Calculated properties

r2SCAN+rVV10 predicts that monoclinic VCrAg2Se4 (Cm) has a calculated least direct gap of 0.60 eV.
DFT-r2SCAN gives a neutral vacant oxygen site (Va_O) in orthorhombic RuTiO4 (Cmmm) (O-rich chemical potentials) a formation energy of 3.84 eV.
HSE06, as a correction to r2SCAN predicts that the (010) face of monoclinic Sn2RaO5 (P21/c) has an electron affinity by HSE06 of 1.83 eV and an ionisation energy by HSE06 at the most stable face of 5.84 eV.
r2SCANh gives triclinic Zr15Hf5O37S (P1) a calculated least direct gap of 1.78 eV, a density of 6.86 g/cm³ and an energy above competing phases of 89 meV/atom.
DFT-r2SCAN gives hexagonal Mn3Ti2Ge (P63/mmc) a density of 6.51 g/cm³, an energy above competing phases of 59 meV/atom, a cohesive energy of 4.11 eV/atom and a states at Fermi level of 0.58 per eV per atom.
HSE06 (on a learned potential's structures, which DFT didn't relax again where its forces were small, with any size correction from that potential's own relaxations, and in HSE06's lattice) predicts that MnSb2O6 (P42/mnm) (ion: Cu, by: interstitial, directions: 1) has a migration barrier for interstitial Cu along the easiest path, by HSE06 of 1.14 eV.
DFT-HSE06 predicts that MgNi7Ge4O16 (R-3m) (remark: the magnetic order is undecided) has a largest atomic moment of 1.72 μB, a magnetisation of 0.08 T and a lead of parallel spins over the best other order of -3 meV per magnetic atom.
DFT-r2SCAN gives the (331) face of cubic Al2PdLi (Fm-3m) a surface energy of 1.23 J/m².
r2SCAN+rVV10 predicts that monoclinic Si3SeS5 (C2/m) has a formation energy of -0.70 eV per atom.
r2SCAN+rVV10 predicts that the (0001) face of rhombohedral AlGeH3CO3 (R-3) has a semilocal ionisation energy of 6.10 eV and a semilocal electron affinity of 1.19 eV.
r2SCAN+rVV10 gives the (001) face of tetragonal Ac5BaSb2TeS3 (P4/mmm) a surface energy of 0.61 J/m².
DFT-r2SCAN predicts that tetragonal Ga5CoSm (P4/mmm) has a volume of 17.4 Å³ per atom.
DFT-r2SCAN predicts that a neutral vacant oxygen site (Va_O) in rhombohedral Ru4HgAg3O12 (R3m) (O-rich chemical potentials) has a formation energy of 2.15 eV.
r2SCAN+U gives tetragonal Al6Co2MgO12 (I41/amd) a formation energy of -3.00 eV per atom.
DFT-HSE06 gives Ac3GeTe2I (I4122) a calculated least direct gap of 0.81 eV.
DFT-r2SCAN predicts that orthorhombic GaCuCa (Pnma) has a volume of 19.3 Å³ per atom.